{"compound": "A15 trichromium silicide", "method": "TPSS", "electronic DOS in a window of about ±0.4 eV centered on the Fermi energy [states/eV per atom]": 0.674}
{"compound": "(110) GeSiTi surface", "space_group": "F222, #22", "system": "t_film = 4.2 Å", "method": "DFT-r2SCAN", "average distance from each atom to its closest neighbor [Å]": 2.492, "vertical distance between the film's topmost and bottommost nuclei [Å]": 3.258, "minimum nearest-neighbour distance [Å]": 2.465}
{"compound": "Tl2Ga2SeTeS2", "space_group": "Pma2", "method": "DFT-PBEsol", "formation energy per atom [eV atom⁻¹]": -0.5}
{"compound": "(100) As3GaIn2 surface", "space_group": "Imm2, #44", "system": "t_film = 8.4 Å", "method": "DFT-PBEsol", "surface formation energy [J m⁻²]": 0.6}
{"compound": "MgZnO2", "space_group": "Cm", "method": "DFT-PBEsol", "minimum nearest-neighbour distance [Å]": 1.963}
{"compound": "BrCl4Li5", "space_group": "I4/mmm, #139", "system": "neutral lithium-site vacancy (V_Li) (next to 6 Cl), supercell of 50 atoms", "method": "DFT (LDA)", "calculated largest spacing between adjacent energy levels near the Fermi level [eV]": 5.995, "calculated HOMO-LUMO gap [eV]": 0.000}
{"compound": "TiRhCoAl", "space_group": "P4mm", "method": "DFT-PBEsol", "calculated energy gap [eV]": 0.0}
{"compound": "RbCd4As3", "space_group": "R-3m", "system": "(11-20) surface, 6.7 Å film", "method": "DFT-PBE", "electron work function [eV]": 4.0}
{"compound": "HfZrO4", "space_group": "I-4m2", "system": "(100) surface, 8.0 Å film", "method": "DFT-PBE", "calculated energy gap [eV]": 4.0}
{"compound": "NbWMo2S8", "space_group": "Cm", "system": "sheet, 1 layer", "method": "PET-OMat-S (machine-learned potential)", "remark": "doubtful: it includes the strain energy of another functional's geometry", "formation energy per atom [eV atom⁻¹]": -0.9}
{"compound": "NbO2 (niobium dioxide)", "space_group": "I41/a, #88", "system": "niobium-site vanadium, 1 out of 8", "method": "AM05", "remark": "doubtful: the moment doesn't fit the electron count, so bands are partly filled on this k-mesh", "cell spin magnetic moment [μB]": 3.069, "largest on-site spin moment [μB]": 1.982}
{"compound": "WSeTe", "space_group": "P-3m1", "system": "sheet, 1 layer", "method": "rev-vdW-DF2", "formation energy per atom [eV atom⁻¹]": -0.2}
{"compound": "(11-20) Al2As3In surface", "space_group": "P3m1, #156", "system": "t_film = 8.2 Å", "method": "WC", "remark": "doubtful: it includes the strain energy of another functional's geometry", "surface formation energy [J m⁻²]": 0.6}
{"compound": "Al2Ga3InP6", "space_group": "R3, #146", "system": "neutral gallium-on-phosphorus antisite defect (Ga_P) (site 3 of 4), relative to the pure elements, supercell of 24 atoms", "method": "WC", "remark": "doubtful: it includes the strain energy of another functional's geometry", "defect formation energy [eV]": 2.6}
{"compound": "PtS3Se3Sn2", "space_group": "Cm, #8", "system": "two-dimensional crystal, 2L", "method": "HSE06@PBE", "calculated energy gap [eV]": 1.6}
{"compound": "Pb2SSe", "space_group": "R-3m, #166", "system": "neutral sulfur-on-lead antisite defect (S_Pb), relative to the pure elements, supercell of 28 atoms", "method": "DFT-r2SCAN", "remark": "doubtful: it includes the strain energy of another functional's geometry", "defect formation energy [eV]": 2.7}